Task: estimate the r²SCAN result for the In_Ga defect (4-fold site) in orthorhombic Ba₂CuGa₃Ge₄ (space group C222, no. 21) (sublattice concentration 1/9) (remark: doubtful: the k-mesh, or the interpolation on it, may be too coarse).
Answer: lattice constant a 6.568 Å and lattice constant b 6.633 Å

Task: estimate the MVS result for the tetragonal WRu₂Si (1 1 0) surface (space group P4/mmm, no. 123) (d_slab = 8.1 Å).
Answer: density of states within about 0.2 eV of the Fermi level 0.699 states/eV per atom